We ran r2SCAN+rVV10 on a Si dangling bond (backed by three C) near the interface of SiO2 on 4H-SiC(1-100) (0.2 Å into the 4H-SiC from interface 1, total charge 0, reaction: Si• + HF → Si-F + H) (remark: one path at one site in one model; the released atom ends up bonded, not free; the products have a lower arrangement; not checked against measurements) and found that its energy of the final state relative to the initial state is -0.02 eV.